First-principles data

Compound	Symmetry	System	Method	Remark	Result
an O vacancy in amorphous In-W oxide (In:W = 5:1)	-	mean over sites	HISS	a learned potential made the glass; not checked against measurements	minimum single-hop barrier for vacancy migration, q = +2 0.67 eV
ferroelectric orthorhombic HfO₂	-	C-Ta pair (C_O–Ta_Hf), charge 0, spin 1/2, on the O site with 3 Hf at a mean 2.10 Å, about C1 symmetry, nucleus: O with 3 Hf at 2.04 to 2.14 Å, 2.73 Å from the atom with the most spin	DFT-HSE06	this charge is never the stable one; the electron may be partly the host's own	¹⁷O principal hyperfine coupling constant (smallest in magnitude) -10.8 MHz; ¹⁷O principal hyperfine coupling constant (middle by magnitude) -10.8 MHz; oxygen-17 hyperfine interaction tensor eigenvalue farthest from zero -28.5 MHz; core-polarization contribution to the ¹⁷O isotropic hyperfine coupling constant 4.63 MHz
nickel silicide NiSi	Pnma	substitutional Rh on the Si site (Rh_Si)	PBEsol on r2SCAN geometries	not checked against measurements; may not be converged with the cell's size	defect formation energy of dissolved Rh, chemical potentials fixed by bulk Rh and bulk Si 1.87 eV
a-In-Ga-O (cation ratio In:Ga = 1:5)	-	O atom (neighbours Ga at 1.83 Å (which has 4 O), Ga at 1.88 Å (4 O), Ga at 1.92 Å (4 O); 2.42 Å from the defect) at an O vacancy (charge +2; the missing O was bonded to 3 Ga; nearest metals Ga at 2.2 Å, Ga at 2.6 Å, Ga at 2.9 Å, Ga at 3.1 Å and Ga at 3.1 Å), broadened by 1 eV, energy scale aligned to the experimental peak of ZnO	r2SCAN with a full core hole	such values missed their lab check; a learned potential made the glass	O K-edge onset energy (σ = 0.25 Mb) 533.01 eV; center of gravity of the O K-edge absorption from 528 to 548 eV 538.73 eV; photon energy of the 1st of 2 absorption maxima at the oxygen K edge 536.4 eV; absorption peak position E_peak at the O K edge (peak 2 of 2) 543.4 eV
a-Ga-Zn-O (cation ratio Ga:Zn = 1:1)	-	O atom (bonded to 1 Ga and 3 Zn; 3.18 Å from the defect) at an O vacancy holding one H (charge +1; as H on metal; the missing O was bonded to 3 Ga; nearest metals Ga at 1.9 Å, Ga at 2.4 Å, Ga at 2.8 Å, Zn at 2.9 Å and Zn at 3.4 Å)	LAK on r2SCAN geometries	such values missed their lab check; a learned potential made the glass	¹⁷O quadrupolar coupling constant C_Q 3.92 MHz
pristine Rh(111)	-	band of the symmetric Co-C stretch of CH bonded to two C and Co (one mode per cell) at the reacting site after the step CoCp(CO)2 → Co(C5H5)(CO)* + CO*, cell area 1.0 nm²	rev-vdW-DF2	such values missed their lab check in r2SCAN+rVV10; the product may have lower forms	harmonic vibrational frequency 395 1/cm
α-quartz SiO₂	-	F-Sn pair (F_O–Sn_Si), net spin moment: 0 μB for charge +1, 1 μB for charge 0, metastable defect configuration for charge +1	DD-r2SCAN	it has rearranged away from the named sites	mass-weighted lattice relaxation ΔQ between the +1 and 0 charge states 9.27 amu^½ Å; peak atomic displacement for the +1/0 charge-state pair 0.72 Å
wurtzite GaN	P63mc	Fe on Ga's site next to interstitial F, net spin 3 μB at charge +1 and 4 μB at charge 0, in a metastable form at charge +1	DFT-r2SCAN	the same atoms are lower as another defect; the pair isn't bound at some charges; one charge would lose its carrier to a band; this method missed its lab check	(0/+) charge transition level above the VBM -0.06 eV; (0/+) charge transition level below the CBM 2.43 eV
a-SiO₂ on a-InGaZnO₄ (model 2)	-	O atom (bonded to 1 H at 0.98 Å and 1 Si at 1.66 Å with an angle of 115°; bonded to the added H; 0.4 Å into the amorphous InGaZnO4 from the interface) at an O vacancy with added 2 H (charge +4; 0.2 Å into the amorphous SiO2 from the interface) in a stack	PBEsol ΔSCF on HSE06 geometries	atoms' shifts narrowly missed their lab check; one small model of the interface; atoms move off their sites; the passivant doesn't stay bonded at the defect	O 1s core-electron binding energy shift (ΔCEBE), zeroed at the interior average of the amorphous InGaZnO₄ film without the defect 3.64 eV; initial-state O 1s CLS vs. the mean line of the defect-free a-InGaZnO₄ interior 2.25 eV; O 1s binding energy shift arising from final-state effects, relative to the average line inside the amorphous InGaZnO₄ in the absence of the defect 1.39 eV
non-crystalline In–Ga–Zn oxide with [In]:[Ga]:[Zn] = 2:1:2	-	O atom (bonded to 3 In and 1 Zn at 2.10 to 2.24 Å), pristine structure from quench run 6	DFT-r2SCAN	such values missed their lab check; a learned potential made the glass	¹⁷O quadrupolar coupling constant C_Q 2.18 MHz; η_Q 0.47
alpha-Ge	-	Al-Sb pair (Al_Ge–Sb_Ge), at the measured lattice, charge 0, atom: Al with 3 Ge at 2.43 Å and 1 Sb at 2.63 Å, part of the defect	DFT-r2SCAN	-	net Bader charge on Al in the ground state 1.83 e
gallium aluminum arsenide Ga₇AlAs₈	F4̄3m	substitutional Ba on the Al site (Ba_Al), ordered alloy	DD-RSH-CAM	this method missed its lab check	maximum stable charge state, q_max 1 e; minimum stable charge state -1 e
H-containing amorphous SiBCN (8 at.% H, simulated as Si₂₈B₂₄N₅₄C₈H₁₀)	-	reaction B-C + HBr → B-Br + H-C of one molecule with one B-C bond, at one 1.61 Å bond picked for a low transition state and for a low product, with the attacked B bonded to 2 N and 1 C, and the leaving C to 4 B at angles of 109°, 111° and 118° to the bond, with the molecule beside it, before it reacts	r2SCAN+rVV10	the glass is a bond-switching model	net charge on the attacked B by Bader partitioning 2.15 e; Bader charge on the leaving C atom -2.47 e; AIM charge on the bromine atom from the reactant molecule -0.38 e; partial charge (Bader) on the transferred H 0.28 e
aqueous conversion of [Bi(C2H7O7P2)(H2O)7]²⁺ (dodecahedral, singlet, ligand bound by 1 phosphoryl O, protonated at alcohol O and phosphoryl O ×3) to [Bi(C2H7O7P2)(H2O)5]²⁺ (capped trigonal prismatic, singlet, ligand bound by 2 phosphoryl O, protonated at alcohol O and phosphoryl O ×3)	-	balanced by liquid water; ligand, in any protonation state: 1-hydroxyethane-1,1-diphosphonate	PBE0-D3(BJ)/SMD//B3LYP-D4 with no outer waters	not checked against measurements	standard Gibbs free energy change at 25 °C -2.5 kJ mol⁻¹
otherwise bare IrO₂(110) slab with adsorbed methanol	-	0.83 intact molecules per nm²	rev-vdW-DF2	the same calculation in r2SCAN+rVV10 missed its lab check; the thin slab distorts	binding energy to the surface (negative if bound) -2.01 eV
hydroxylated α-Al₂O₃(0001) slab bearing 15.3 bridging OH per square nanometer of surface	-	band of the O-H stretch of weakly hydrogen-bonded OH bonded to two Al (the higher in wavenumber of 2 such; one mode per cell) at the reacting site before the step O-SiMe3* + TiCl4 → O-TiCl3* + SiMe3Cl (earlier: SiMe3(NMe2) binds at O-H and loses NMe2 as HNMe2), cell area 1.4 nm²	r2SCAN+rVV10	such values missed their lab check in r2SCAN+rVV10	harmonic vibrational frequency 3890 1/cm; harmonic frequency ω of the deuterated analog (D for H) 2831 1/cm